Calculated properties

At the r²SCAN+rVV10 level, the band of the twist of SiH2 bonded to C and Si (mixed with the rock of CH3 bonded to Si; one mode per cell) at the reacting site after the step SiH3CH3(g) → SiH2CH3* + H* (at the two atoms of one dimer (bare Si and bare Si)) on clean Si(001)-(2×1) surface (2.4 nm² cell) (remark: not checked against measurements; this method's intensities are noisy on Si and Ge, and weak ones by twofold or more; the product may have lower forms) shows an infrared intensity (per cell, field normal to the surface) of 0.1 km/mol.
According to rev-vdW-DF2, the band of the Si-O stretch of OH bonded to Si (mixed with the bend of OH bonded to Si; motion of the slab's own bonds; the higher in wavenumber of 2 such; one mode per cell) at the reacting site after the step O-H* + HfCl4 → O-HfCl3* + HCl on a-SiO2 terminated by OH at an areal density of 4.1 nm⁻² (1.5 nm² cell) (remark: not checked against measurements; one small patch, and a learned potential made the glass; the product may have lower forms) has an infrared intensity (per cell, field normal to the surface) of 50 km/mol.